With r2SCAN+rVV10, we obtain for Pm-3m YAg(100) on Fm-3m Ir(100) a work of separation of 4.90 J/m², a shortest distance across of 2.52 Å and a contact potential of -2.42 eV. Calculations on rock-salt NbN(100) on an As2Te3(001) substrate with r2SCAN+rVV10 (remark: this method failed a lab check: work of separation) yield a work of separation of 1.27 J/m². Calculations on RbTmO2(0001) on a Ge(111) substrate with r2SCAN+rVV10 yield a work of separation of 0.495 J/m², a shortest distance across of 3.73 Å and an interface dipole of -3.78 eV. Calculations on Ti6O(0001) on a Ni3Ge(111) substrate with r2SCAN+rVV10 yield a work of separation of 4.93 J/m², a shortest distance across of 2.36 Å and a contact potential of -0.237 eV. With r2SCAN+rVV10, we obtain for SiS2(010) on a WSe2(0001) substrate a work of separation of 0.207 J/m², a shortest distance across of 3.67 Å and an interface dipole of -0.0810 eV. With r2SCAN+rVV10, we obtain for P4/nmm ZrSiS(001) on F-43m GaP(100) (remark: this method failed a lab check: work of separation) a work of separation of 0.324 J/m². With r2SCAN+rVV10, we obtain for a film of Ru(0001) on PbO(001) (remark: this method failed a lab check: a work of adhesion's change between two substrates) a work of separation of 1.15 J/m², a work of adhesion (at most twice the metal's surface energy) of 1.15 J/m² and a contact angle of 130 degrees. Calculations on Bi2MoO6(120) on a CuGaSe2(103) substrate with r2SCAN+rVV10 yield a work of separation of 0.709 J/m², a shortest distance across of 1.88 Å and an interface dipole of -0.816 eV. Calculations on Nb3Te4(10-10) on an Au(111) substrate with r2SCAN+rVV10 yield a work of separation of 1.36 J/m², a shortest distance across of 2.71 Å and a contact potential of -1.66 eV. Calculations on HfW2(100) on a fcc Co(100) substrate with r2SCAN+rVV10 yield a work of separation of 4.54 J/m², a shortest distance across of 2.40 Å and a contact potential of -0.298 eV. Calculations on I4/mmm Sr4P2O(001) on P63/mmc MoSe2(0001) with r2SCAN+rVV10 yield a work of separation of 0.502 J/m², a shortest distance across of 3.13 Å and an interface dipole of -1.05 eV. Calculations on SrMg2As2(0001) on a Ba2NF(10-14) substrate, coincidence cell 2 with r2SCAN+rVV10 yield a work of separation of 1.10 J/m², a shortest distance across of 2.03 Å and an interface dipole of 2.01 eV. Calculations on BaF2(111) on a Sb2Te3(0001) substrate, coincidence cell 2 with r2SCAN+rVV10 yield a work of separation of 0.220 J/m², a shortest distance across of 3.19 Å and an interface dipole of -0.107 eV. With r2SCAN+rVV10, we obtain for HfO2(010) (Pbca) on a polar orthorhombic ZrO2(100) substrate a work of separation of 3.61 J/m², a shortest distance across of 2.03 Å and an interface dipole of -0.135 eV. With r2SCAN+rVV10, we obtain for Cu(111) on an AgGaS2(101) substrate (remark: this method failed a lab check: work of separation) a work of separation of 1.48 J/m². With r2SCAN+rVV10, we obtain for MgTe(11-20) on a BaO(100) substrate a work of separation of 0.861 J/m², a shortest distance across of 1.95 Å and an interface dipole of 2.69 eV. Calculations on LaOBr(001) on an InP(100) substrate with r2SCAN+rVV10 yield a work of separation of 0.469 J/m², a shortest distance across of 3.01 Å and an interface dipole of -0.0422 eV. Calculations on TaAs2(100) on a Zr5Al3C(10-11) substrate, coincidence cell 2 with r2SCAN+rVV10 yield a work of separation of 3.33 J/m², a shortest distance across of 2.02 Å and a contact potential of 1.67 eV. Calculations on a film of Fe(110) on NaTaO3(001) with r2SCAN+rVV10 (remark: this method failed a lab check: a work of adhesion's change between two substrates) yield a work of separation of 1.64 J/m², a work of adhesion (at most twice the metal's surface energy) of 1.64 J/m² and a contact angle of 115 degrees. With r2SCAN+rVV10, we obtain for Fe(100) on an Au(100) substrate, coincidence cell 2 a work of separation of 3.94 J/m², a shortest distance across of 2.70 Å and a contact potential of -1.33 eV. Calculations on monoclinic HfO2(11-1) on an YTaO4(11-1) substrate with r2SCAN+rVV10 yield a work of separation of 2.38 J/m², a shortest distance across of 1.91 Å and an interface dipole of 0.176 eV. With r2SCAN+rVV10, we obtain for PtSn(10-10) on a CaF2(111) substrate (remark: this method failed a lab check: work of separation) a work of separation of 0.279 J/m². Calculations on CuTe(001) on an Au(111) substrate with r2SCAN+rVV10 yield a work of separation of 0.712 J/m², a shortest distance across of 2.83 Å and a contact potential of -0.478 eV. Calculations on Fm-3m PtSn2(111) on Fm-3m CeO2(111) with r2SCAN+rVV10 (remark: this method failed a lab check: work of separation) yield a work of separation of 0.739 J/m².